Computed values

Calculations on CaTeO₃ (P2₁) with G0W0 with the Bethe-Salpeter equation (from r2SCAN) yield a theoretical optical energy gap from BSE on top of G0W0 of 4.53 eV, a lowest direct exciton energy (G0W0+BSE) of 4.53 eV and a theoretical E_b of the optical-gap exciton of 0.68 eV.

Calculations on ScInSe2 (R-3m) with DFT-HSE06 yield a theoretical E_g of 0.49 eV.

Calculations on Ag2CdSiTeSe3 (Cm) with HSE06 with independent particles, at long wavelengths yield a static birefringence Δn (HSE06, IPA) of 0.083 and a static refractive index (HSE06, independent-particle approximation) of 2.60.

With DFT-r2SCAN, we obtain for Zr₆O₂N (Pnnm) a r2SCAN plasma frequency of 2.56 eV, a ρ(300 K) for 8 nm × 8 nm wire from r2SCAN of 58.1 micro-ohm cm, a Ziman resistivity ρ_e-ph at T = 77 K of 7.68 micro-ohm cm, a r2SCAN Drude scattering time τ at room temperature of 11.0 fs, a phonon-limited (1/ρ)(dρ/dT) at room temperature from r2SCAN of 0.394 % per K and a maximum-to-minimum directional resistivity ratio from the r²SCAN functional of 2.18.

With DFT-r2SCAN, we obtain for NpRh₄Zn₃ (P4/mmm) a largest local moment of 2.80 μB, a saturation magnetization of 0.27 T, an absolute value of the spin polarization at E_F of 63 % and an energy change from FM to the most stable non-FM ordering of 20 meV per magnetic atom.

Calculations on AlTaO₄ (Pbcn) with DFT-r2SCAN yield a magnetic moment of 0.00 Bohr magnetons per atom.

With r2SCAN+U, we obtain for Li4Fe3Ti3Sn2O16 (Cm) a theoretical minimum direct band gap of 1.03 eV and a theoretical fundamental gap including spin–orbit effects of 1.03 eV.

Calculations on chalcopyrite LiInTe₂ (I-42d) (carriers: holes, per-atom: 0.05) with DFT-r2SCAN yield a superconducting T_c at 0.05 holes/atom (r2SCAN) of 0.0 K, a r2SCAN superconducting transition temperature from anisotropic theory with 0.05 holes per atom of 0.0 K, an electron-phonon coupling strength calculated with r2SCAN at a hole concentration of 0.05 per atom of 0.34 and a r2SCAN ω_ln for hole doping of 0.05 per atom of 6.2 meV.

Calculations on SrLaNiRuO₆ (Pc) with HSE06, on the structure from r2SCAN+U yield an electronic contribution to the relative permittivity at the HSE06 level of 5.62.

Calculations on Fe₃Co₄Ge₂ (P-3m1) with DFT-r2SCAN yield a magnetic moment of 1.61 Bohr magnetons per atom.

With Boltzmann equation in r2SCAN+rVV10, we obtain for Mg₂CdSeS₂ (Cmc2₁) a relative coherence contribution to the lattice thermal conductivity at room temperature (BTE, r2SCAN) of 2.21 %, a κ_L anisotropy (max/min) at room temperature from the r²SCAN phonon BTE of 1.34, a smallest principal value of the lattice thermal conductivity tensor at room temperature from the Boltzmann transport equation with r²SCAN of 5.55 W m⁻¹ K⁻¹, an average relative linewidth ⟨Γ/ω⟩ at room temperature from the r2SCAN phonon Boltzmann equation of 1.21 % and a κ_l,avg (300 K, phonon BTE, r2SCAN) of 6.43 W m⁻¹ K⁻¹.

With DFT-HSE06, we obtain for CuCrTe₂ (R3m) (remark: without scattering by electrons or spins, k-mesh untested; metallic, and in good metals electrons carry most of the heat; the lattice part leaves out scattering by electrons, so may be too high) a 300 K lattice thermal conductivity (LTC) along a from the Peierls–Boltzmann equation using HSE06 of 3.88 W m⁻¹ K⁻¹, a lattice thermal conductivity along the b axis at room temperature from the Boltzmann transport equation with HSE06 of 3.88 W m⁻¹ K⁻¹, a component of the lattice thermal conductivity tensor along c at room temperature (DFT-HSE06, BTE) of 2.75 W m⁻¹ K⁻¹, a κ_L,avg (300 K, isotopically pure, BTE, HSE06) of 3.53 W m⁻¹ K⁻¹ and a largest principal value of the lattice thermal conductivity tensor at room temperature (HSE06, phonon BTE) of 3.88 W m⁻¹ K⁻¹.

With DFT-r2SCAN, we obtain for RhV2S4 (C2/m) a D_calc of 4.93 g/cc, a decomposition energy (negative if stable) of 43 meV per atom, a cohesive energy E_c of 4.83 eV per atom and a DOS at E_F of 0.46 per eV per atom.

With DFT-r2SCAN, we obtain for Fe₉ZnGe₂ (P4/mmm) a D_calc of 8.18 g/cc, a decomposition energy (negative if stable) of 10 meV per atom, a cohesive energy E_c of 4.32 eV per atom and a DOS at E_F of 0.47 per eV per atom.

Calculations on Bi₂MnPdO₆ (C2/c) with r2SCAN+U yield a mean atomic volume of 12.5 Å^3/atom.

With DFT-HSE06, we obtain for CuIn₃Sb₂Te₂ (P-4m2) a theoretical E_g of 0.56 eV.

Calculations on Hf₅Al₂C₃ (R-3m) with DFT-r2SCAN yield a rigidity modulus of 124 GPa and an elastic modulus of 294 GPa.

With DFT-HSE06, we obtain for NaCd2BO4 (I-42m) a magnetic moment of 0.00 Bohr magnetons per atom.

With DFT-r2SCAN, we obtain for TaMn₃ (Fm-3m) a magnetic moment of 0.30 Bohr magnetons per atom.

With DFT-r2SCAN, we obtain for MgIrBr₆ (C2) a D_calc of 5.04 g/cc, a decomposition energy (negative if stable) of 22 meV per atom and a cohesive energy E_c of 2.93 eV per atom.

With r2SCAN+U, we obtain for Cu₃InO₆ (Cmmm) a heat of formation of -0.86 eV per atom.

Calculations on CaY2Ge4O12 (Cmme) with DFT-r2SCAN yield a magnetic moment of 0.00 Bohr magnetons per atom.

Calculations on Co3PdO6 (P2/m) with DFT-r2SCAN yield a theoretical minimum direct band gap of 0.67 eV.

Calculations on YPtGa₃ (I4mm) with Ziman's formula (on r2SCAN's electron-phonon coupling, with PBEsol's spin-orbit correction) yield a d ln ρ_e-ph/dT at room temperature (r2SCAN, SOC-corrected where applicable) of 0.347 % per K.

With anisotropic Eliashberg theory in r2SCAN, we obtain for Er₂Ni₂Cd (P4/mbm) an anisotropic Migdal–Eliashberg critical temperature T_c calculated with r²SCAN of 1.1 K.

With r2SCAN+rVV10, we obtain for Mg₄Te₃Se (P-4m2) a hydrostatic piezoelectric charge coefficient of 0.0 pC/N, a largest shear piezoelectric strain constant of 9.1 pC/N and a highest piezoelectric coupling k² for thickness-shear vibration of 2.4 %.

Calculations on YRh₃As₂ (Pmmn) with DFT-r2SCAN yield a theoretical E_g of 0.00 eV.

With Ziman's formula (on r2SCAN's electron-phonon coupling, with PBEsol's spin-orbit correction), we obtain for TaV₂C₂ (R-3m) a d ln ρ_e-ph/dT at room temperature (r2SCAN, SOC-corrected where applicable) of 0.457 % per K.

Calculations on HgGeTe (P3m1) with G0W0@r2SCAN yield an inelastic lifetime τ of 2 eV electrons in the G0W0 approximation of 8.2 fs, a G0W0 electron inelastic mean free path at 2 eV of 8.0 nm, a G0W0 electron inelastic mean free path at 5 eV of 2.2 nm, a quasihole lifetime at 2 eV from one-shot GW of 10.7 fs and an inelastic mean free path (IMFP) of 2 eV holes from G₀W₀ of 8.0 nm.

With r2SCAN+rVV10, we obtain for CaGa₂S₄ (R-3m) a magnetic moment of 0.00 Bohr magnetons per atom.

With DFT-r2SCAN, we obtain for Ta₂Ga (I4/mcm) a mean atomic volume of 16.8 Å^3/atom.

With r2SCAN+U, we obtain for BaCr₂(P₂O₇)₂ (P-1) a largest local moment of 2.42 μB, a saturation magnetization of 0.00 T and an energy change from FM to the most stable non-FM ordering of -1 meV per magnetic atom.